tetragonal BaNi2Sn2O7 in I4/mmm by r²SCAN (remark: not the ground state) => volume per atom 12.2 Å³/atom
Mo3V in Cmcm by GGA-PBEsol => ρ_calc 9.556 g/cm^3, mean nearest-neighbour (NN) spacing 2.653 Å, a 8.704 Å, lattice parameter b 8.756 Å, length of lattice vector c 3.090 Å, Mo-site bond length averaged over the 14 nearest neighbours 2.854 Å
triclinic MgCu2SiS2TeSe in P1 by PET-OMAD-S (machine-learned potential) => aggregate shear-wave velocity V_S 2.312 km s⁻¹, Debye temperature (elastic) 280.1 K
tetragonal ordered ZnS0.2Se0.8 in I4/mmm by MACE-MPA-0 (machine-learned potential) => elastic tensor component C44 39.34 GPa, Poisson's ratio (Voigt–Reuss–Hill average) 0.282, longitudinal sound speed in the polycrystalline material 4.448 km s⁻¹, aggregate shear-wave velocity V_S 2.450 km s⁻¹, Debye temperature (elastic) 306.0 K